1. gas-phase ion-pair formation e⁻ + GeMe3(O2CH) → GeMe2(O2CH)⁺ + CH3⁻ + e⁻: B2GP-PLYP-D3(BJ)//ωB97X-D3(BJ) (remark: not checked against measurements) thermodynamic energy threshold E_thr at 0 K 9.55 eV
2. Cl⁻ production by DEA to gas-phase TaHCl3 with TaHCl2 as the neutral fragment: ωB97M-V//ωB97X-D3(BJ) (remark: not checked against measurements) thermodynamic energy threshold E_thr at 0 K 1.01 eV
3. the gas-phase dissociative electron attachment e⁻ + WCl5(OEt) → WCl4(OEt)⁻ + Cl: B2GP-PLYP-D3(BJ)//ωB97X-D3(BJ) (remark: not checked against measurements) thermodynamic energy threshold E_thr at 0 K -0.15 eV
4. gas-phase dissociative ionization e⁻ + SiEt3Cl → SiEt2Cl⁺ + C2H5 + 2 e⁻: ωB97M-V//ωB97X-D3(BJ) (remark: not checked against measurements) thermodynamic energy threshold E_thr at 0 K 10.26 eV
5. gas-phase dissociative ionization e⁻ + AlMe3(SMe2) → AlMe2(SMe2) + CH3⁺ + 2 e⁻: PBE0-D3(BJ)//ωB97X-D3(BJ) (remark: not checked against measurements) thermodynamic energy threshold E_thr at 0 K 13.42 eV
6. appearance of O⁺ from gaseous RuO2Br under electron impact (co-products: RuOBr + 2 e⁻): r2SCAN-D4//ωB97X-D3(BJ) (remark: not checked against measurements; a ground state's spin is unsure) thermodynamic energy threshold E_thr at 0 K 19.04 eV
7. gas-phase dissociative ionization e⁻ + Me2C=CH2 → CH3C(CH)CH3⁺ (rearranged) + H + 2 e⁻, parent molecule: isobutene: CCSD(T)//ωB97X-D3(BJ) thermodynamic energy threshold E_thr at 0 K 11.95 eV
8. the gas-phase dissociative ionization e⁻ + 4-MeOC6H4NH2 → C7H7O (SMILES COc1cc[c]cc1) + NH2⁺ + 2 e⁻, parent molecule: 4-methoxyaniline: B2GP-PLYP-D3(BJ)//ωB97X-D3(BJ) (remark: this method's mean absolute error is over its lab check's limit) thermodynamic energy threshold E_thr at 0 K 15.49 eV
9. gas-phase dissociative ionization e⁻ + C6H5I → C6H4I⁺ (SMILES Ic1[c]cccc1) + H + 2 e⁻, parent molecule: iodobenzene: CCSD(T)//ωB97X-D3(BJ) thermodynamic energy threshold E_thr at 0 K 13.14 eV
10. dipolar dissociation (DD) channel e⁻ + TaCl2Br2 → Cl⁻ + [TaClBr2]⁺ + e⁻ (gas phase): ωB97M-V//ωB97X-D3(BJ) (remark: not checked against measurements) thermodynamic energy threshold E_thr at 0 K 8.26 eV
11. gas-phase dissociative electron attachment e⁻ + Ru(allyl)2(CO) → Ru(allyl)(CO) + allyl⁻: B2GP-PLYP-D3(BJ)//ωB97X-D3(BJ) (remark: not checked against measurements) thermodynamic energy threshold E_thr at 0 K 2.65 eV
12. gas-phase dissociative ionization e⁻ + Htriaz → CH3CHNNNHCH(CH3)2 + CH3⁺ + 2 e⁻, parent molecule: 1,3-diisopropyltriazene: PBE0-D3(BJ)//ωB97X-D3(BJ) thermodynamic energy threshold E_thr at 0 K 12.82 eV